Simulation summary

r2SCAN+SOC gives the (100) surface of YAu (Cmcm) (5.5 Å film) a workfunction of 3.48 eV.
PBEsol gives orthorhombic Co-In compound CoIn$_2$ (100) (Fddd) (6.4 Å thick layer) a workfunction of 4.14 eV.